Calculated properties

aqueous complexation of [Ni(H2O)6]²⁺ by C6H15NO3 yielding [Ni(C6H15NO3)(H2O)2]²⁺ + 4 H2O, ligand, in any protonation state: triethanolamine by r2SCAN-D4/SMD//B3LYP-D4 with 12 explicit outer waters (remark: the same calculation in ωB97M-V/SMD missed its lab check; the method's mean absolute error on like measurements is 1.9 log units) → log₁₀ K_bind (25 °C) 10.2
gaseous SiCl2(PMe3), name: dichloro(trimethylphosphine)silicon by ωB97M-V//ωB97X-D3(BJ) → Si 3p character of the added electron's orbital in the geometry-optimised anion 77 %, Cl 3p character of the added electron's orbital in the geometry-optimised anion 10 %, excess-electron orbital weight outside the occupied free-atom shells (relaxed anion) 4 %, RMS radius of the excess-electron orbital in the relaxed anion 2.0 Å
amorphous InGaZnO4 with 6.9 OH per nm², reaction O-H* + Si(OEt)4 → O-Si(OEt)3* + EtOH (first ligand exchange), 1.16 nm² cell by ωB97M-V//r2SCAN+rVV10 (remark: not checked against measurements; one patch of a glass that a learned potential made) → overall reaction energy, from separated reactants to separated products -1.14 eV, E_rxn at the most stable site found (separated products vs. separated reactants) -1.19 eV, product-complex energy relative to the separated reactants (products adsorbed, not yet desorbed) -1.80 eV, energy cost of desorbing the gaseous product from the surface 0.65 eV
tetragonal (P42/nmc) ZrO2 with Si on 6.25% of the cation sites and uncompensated vacancies on 3.12% of the O sites, stress-free, one quasi-random Zr30Si2O62 cell by PBEsol (remark: the same calculation in r2SCAN+rVV10 missed its lab check) → mean strain-clamped static permittivity, electronic plus ionic 41.4, smallest principal component of the clamped static dielectric tensor 29.0, ε_2^S (static, ε_1^S ≤ ε_2^S ≤ ε_3^S, principal values) 42.1, maximum principal static dielectric constant, strain-clamped 53.2
the aqueous cleavage of the Sn-O bond of Sn(CH3)(OH)2-OSn(OH)2CH3 (a cluster model of a tin-oxo resist) by HF2⁻, 3 further explicit waters, etchant at 1 mol/L, a path on which the metal first binds the new group by PBE0-D3(BJ)/SMD//B3LYP-D4 (remark: this method missed its lab check; in ωB97M-V/SMD it lies below a neighboring minimum, so is no barrier from that side; includes the metal's uptake of water; the metal may hold too few waters; forms with a further bridge, which can be much lower, were left out) → free energy of TS1 (Sn–F formation with H transfer) relative to the isolated reactants at 25 °C 11.5 kJ/mol
AlSb (F-43m), W on Al's site by r2SCAN+rVV10 (remark: this charge state isn't settled) → W–Sb nearest-neighbour bond length for charge -1 2.62 Å, W off-site displacement, q = -1 0.02 Å
reaction intermediate for Si–O bond cleavage by HF2⁻ in the SiO2 cluster model Si(OH)3-OSi(OH)3 in aqueous solution, 4 further explicit waters, etchant at 1 mol/L, associative path; at this point: adduct by B3LYP-D4/C-PCM → Si–O_LG distance (LG: leaving group) 1.648 Å, d(Si–F) of the new bond 1.761 Å, new bond–leaving group bond angle 92 degrees
P_Ta in a-Ta2N, site-averaged by r2SCAN (remark: not checked against measurements; a learned potential made the glass; only 2 sites gave a value; sites were chosen for an easy hop of the host's atom) → migration barrier into a neighboring Ta vacancy 0.71 eV